Computed values

formula; symmetry; system; theory; remark; result
a-In-Zn-O (cation ratio In:Zn = 1:3); -; O atom (bonded to 3 In and 1 Zn at 1.94 to 2.15 Å), undefected host, quenched structure no. 5; LAK on r²SCAN geometries; "such values missed their lab check; a learned potential made the glass; the sign means little, as η is near 1"; NQCC C_Q for ¹⁷O -1.95 MHz
a free-standing (011) film of 8 cation layers cut from polar orthorhombic (Pca21) ZrO2; -; polar axis c, at -3% biaxial strain, bare; r²SCAN+rVV10; "not checked against measurements; it may have no barrier to the lower form; only metastable"; out-of-plane distance between metal-ion layers 7 and 8, numbered from the positively poled face 1.600 Å
MoF5* → MoF4* + F* step on Si-terminated t-MoSi2(112) at a CH3 precoverage of 6.5 nm⁻²; -; A = 1.24 nm²; optB88-vdW//rev-vdW-DF2; "the same calculation in rev-vdW-DF2 missed its lab check on clean surfaces' barriers; the layer has a lower arrangement that the search missed; the saddle has no imaginary mode on a rigid slab; the surface itself rearranges; the layer rearranges into a higher form than its reference, and a lower one may exist; may include a further rebuilding of the surface"; "apparent activation energy relative to the gas-phase reactant -0.82 eV; transition-state energy relative to that on the clean surface, both referenced to the gas phase 1.90 eV"
diamond cubic Si; -; defect pair of substitutional Au and Cr at an interstitial site (Au_Si–Cr_i), charge -1, spin 2, about Cs symmetry, nucleus: Si with 4 Si at 2.32 to 2.44 Å and 1 Cr at 2.49 Å, 2.49 Å from the atom with the most spin, mean of 2 alike; PBEsol on HSE06 geometries; "not a gapped ground state in this method; sensitive to the k-mesh; the isotropic part lacks core polarization"; "isotropic ²⁹Si hyperfine parameter A_iso 5.39 MHz; anisotropic HF interaction constant b for ²⁹Si (defined by A∥ = a + 2b) 1.52 MHz"
Si4O5N2 in the amorphous state; -; reaction Si-O + HBr → Si-Br + H-O of one molecule with one Si-O bond, attack on Si bonded to 3 O and 1 N, cleaving one typical 1.61 Å bond to O that bridges 2 Si at 149°; r²SCAN+rVV10; "this method missed its lab check on reaction energies; a learned potential made the glass; the attacked bond doesn't fully break"; "change in Gibbs free energy on reaction at 1 bar per gaseous species and 25 °C 2.54 eV; change in Gibbs free energy on reaction at 1 bar per gaseous species and 400 °C 3.15 eV; change in Gibbs free energy on reaction at 1 bar per gaseous species and 900 °C 3.95 eV"
interstitial H in amorphous In-Al oxide (In:Al = 2:1); -; -; DFT-HSE06; "a learned potential made the glass; probably too shallow; leaves out levels buried in the valence band"; σ(occupied KS H level) over sites, q = -1 0.20 eV
HfSSe on HfSe2 with the Se plane at the interface (Se-Hf-S upward), AbC BcA stacking; -; site letters run upward, cations lowercase and anions uppercase, layers constrained to equal in-plane lattice constants; HSE06-D3(BJ) on r²SCAN+rVV10 geometries; not checked against measurements; ΔV (top vacuum − bottom vacuum) 61.7 mV
vacancy-compensated Gd-doped Hf0.75Zr0.25O2 (monoclinic, P21/c) with 6.25% Gd on cation sites and 1.56% vacancies on O sites; -; no applied stress, one SQS realization with cell contents Hf23Zr7Gd2O63; r²SCAN+rVV10; -; "average Bader charge of Gd 2.20 e; average Bader charge of Hf 2.72 e; average Bader charge of Zr 2.68 e; average Bader charge of O -1.36 e"
β-Si3N4(0001) with surface densities of 6.0 nm⁻² for NH2 and 6.0 nm⁻² for NH; -; band of the antisymmetric N-H stretch of weakly hydrogen-bonded NH2 bonded to Si (5 modes per cell) at the reacting site before the step Ru(dmbd)(CO)3 → Ru(dmbd)(CO)2* + CO (dmbd = 2,3-dimethylbutadiene), simulation cell of 1.5 nm²; rev-vdW-DF2; -; avg. bond length (stretching bonds) 1.021 Å
bare C54-TiSi2(001); -; "surface Si atom (bonded to Si and 4 Ti, and to Zr of the adsorbate; level with the adsorbate-free surface's top heavy atom; one of 2 alike) beside reacted ZrCp(NMe2)3 (split into C9H17N2Zr (on Si and Ti) and C2H6N (on Ti)), coverage 0.64 per nm²"; r²SCAN on r²SCAN+rVV10 geometries; "the thin slab distorts; the surface is metastable, as it has a lower form; other products may be lower"; "atoms-in-molecules (AIM) charge on Si in the ground state -0.73 e; net Bader charge of the core-ionized silicon atom, core-hole charge included -1.16 e; initial-state Si 2p3/2 CLS range over like atoms (max − min) 0.07 eV"
a-Ga-Zn-O (cation ratio Ga:Zn = 2:1); -; "O atom (bonded to 3 Ga; 2.78 Å from the defect) at interstitial H (charge -1; as H on metal; nearest metals Ga at 1.6 Å, Ga at 2.7 Å, Zn at 2.8 Å, Zn at 3.0 Å and Ga at 3.0 Å)"; LAK on r²SCAN geometries; "such values missed their lab check; a learned potential made the glass; usually not the lowest form at this charge; includes a lasting rearrangement of the glass"; NQCC C_Q for ¹⁷O 4.04 MHz
a-In-Ga-O (cation ratio In:Ga = 2:1); -; "Ga atom (bonded to 4 O; 3.69 Å from the defect) at interstitial H (charge -1; as H on metal; nearest metals In at 1.9 Å, In at 2.0 Å, In at 2.3 Å, Ga at 3.2 Å and In at 3.3 Å)"; DFT-r2SCAN; "such values missed their lab check; a learned potential made the glass; usually not the lowest form at this charge; the sign means little, as η is near 1"; "C_Q(⁷¹Ga) -15.5 MHz; asymmetry parameter η of the electric field gradient tensor 0.95"
sapphire (Al2O3); -; Co-for-Al substitution (CoAl), net magnetization 0 μB (q = 0), 1 μB (q = -1), metastable geometry for q = -1; DFT-r2SCAN; "a lower electronic state was found; from an extrapolated curve; such barriers missed their lab check, and real ones can be far lower"; Eb,n (classical, CC diagram, q = 0 before capture) 0.86 eV
amorphous In-Ga-Zn oxide (In:Ga:Zn = 1:2:1); -; "O atom (neighbours Ga at 1.87 Å (which has 5 O), Ga at 1.88 Å (3 O), In at 2.08 Å (5 O); 2.57 Å from the defect) at an O vacancy (charge 0; the missing O was bonded to 1 In and 2 Ga; nearest metals Ga at 1.6 Å, Ga at 1.6 Å, In at 2.9 Å, Ga at 3.1 Å and Zn at 3.1 Å)"; r²SCAN with half a core hole; "such values missed their lab check; a learned potential made the glass"; "E_onset(with defect) − E_onset(without defect) for the same atom's O K-edge absorption -0.59 eV; change in oxygen K-edge X-ray absorption centroid energy from that of the same atom without the defect -0.15 eV"
non-crystalline In–Ga–Zn oxide with [In]:[Ga]:[Zn] = 1:4:1; -; "H atom (neighbours In at 1.90 Å (which has 4 O), In at 2.10 Å (5 O); nearest O at 2.48 and 2.63 Å) at interstitial H (charge -1; as H on metal; nearest metals In at 1.9 Å, In at 2.1 Å, Ga at 2.8 Å, In at 3.0 Å and Ga at 3.0 Å)"; LAK on r²SCAN geometries; "such values missed their lab check, which had only other elements; a learned potential made the glass; usually not the lowest form at this charge"; "C_Q (e²qQ/h) of ²H 0.032 MHz; asymmetry parameter η of the electric field gradient tensor 0.86"
aqueous [Sn(H3SiO4)(OH)(H2O)2] complex; -; "seesaw, singlet, ligand bound by 1 O, protonated at O ×3; ligand, in any protonation state: silicate"; ωB97M-V/SMD//B3LYP-D4 with 12 explicit outer waters; -; net IAO charge on the outer-sphere waters -0.03 e
pseudomorphic Al0.25Ga0.75N on GaN(0001); -; "Al atom (bonded to 4 N at 1.89 to 1.91 Å; 3.9 Å from the defect's centre; 1.6 Å into the Al0.25Ga0.75N from the interface at the Ga face (0001) of GaN) at interstitial H (charge +1; 0.2 Å into the Al0.25Ga0.75N from the interface at the Ga face (0001) of GaN) in a stack"; DFT-HSE06; "one small model of the interface; the alloy is an ordered stand-in"; IAO partial charge on Al in the ground state 1.08 e
gas-phase reaction RuCl4 + N2H4 → Ru(NH2NH)Cl3 + HCl; -; -; transition-state theory with Eckart tunneling on PBE0-D3(BJ)//ωB97X-D3(BJ); "the same calculation in ωB97M-V missed its lab check on rates; in ωB97M-V at 300 °C it's limited by collisions, so only an upper bound; a ground state's spin is unsure; needs a change of spin, so may be far slower; overstated, as the saddle lies below the reactants"; "log10 of the triplet-channel high-pressure limiting rate coefficient in cm³ molecule⁻¹ s⁻¹ at 100 °C -9.4; log10 of the triplet-channel high-pressure limiting rate coefficient in cm³ molecule⁻¹ s⁻¹ at 200 °C -9.3; log10 of the triplet-channel high-pressure limiting rate coefficient in cm³ molecule⁻¹ s⁻¹ at 300 °C -9.3; log10 of the triplet-channel high-pressure limiting rate coefficient in cm³ molecule⁻¹ s⁻¹ at 400 °C -9.3"
solid Fe(C8H18N)2 (C8H18N has SMILES CC(C)(C)[N-]C(C)(C)C); -; crystalline molecular solid of P212121 symmetry, 4 formula units per primitive unit cell; r²SCAN+rVV10//rev-vdW-DF2; the same calculation in rev-vdW-DF2 missed its lab check on differences between like compounds; "electronic energy change on sublimation (no vibrational terms) 118.3 kJ mol⁻¹; enthalpy of sublimation at 298 K, estimated as the static sublimation energy minus 2RT 113.3 kJ mol⁻¹"
O interstitial near the interfaces of Hf0.5Zr0.5O2 on SiO2 on Si(001); -; 0.9 Å into the amorphous SiO2 from interface 1, the upper (001) face of Si against SiO2, bonded to 2 Si at charge +1, bonded to 2 Si at charge -2, Fermi level at the VBM of Si, against O2 molecules; DFT-HSE06; "one site in one model; the defect moves or rebonds away from this site; not converged with the cell's size; its depth differs with its charge; not checked against measurements"; formation energy, charge state -2 -1.72 eV
O-vacancy defect near the interface between HfO2 and GaAs(110); -; 5.4 Å into the amorphous HfO2 from interface 1, the upper (110) face of GaAs against HfO2, at a site bonded to 3 Hf, Fermi level at the VBM of GaAs, against O2 molecules; HISS; "one site in one model; not checked against measurements"; "formation energy, charge state +1 5.70 eV; formation energy, charge state 0 6.88 eV"
diffusion of the pair of substitutional O and a vacancy on N sites along the (10-13) twin boundary in WC-type TaN; -; -; DFT-PBEsol; not checked against measurements; defect segregation energy, E_seg, from the TaN bulk to the boundary (negative for attraction) -3.96 eV
intermetallic Pt2Al3; P-3m1, No. 164; freestanding [0001]-oriented nanowire, 0.62 nm in diameter,, 10-atom Al6Pt4 repeat unit; RPBE on rescaled r²SCAN geometries; not checked against measurements; "excess energy with respect to bulk at 0 K 0.920 eV atom⁻¹; surface excess energy based on nominal area at 0 K 1.41 J/m2"
dissociation of adsorbed CCHCHC into 2 adsorbed CHC on Ir(100); -; -; optB88-vdW//rev-vdW-DF2; not checked against measurements; energy change of the surface reaction, each species adsorbed on its own -0.30 eV